| compound | symmetry | system | method | volume [Å³ per atom] |
|---|---|---|---|---|
| rhombohedral Ti4HfCN4 | R3m | -2.25% biaxial strain in the (0001) plane | GFN1-xTB (tight binding) | 9.3 |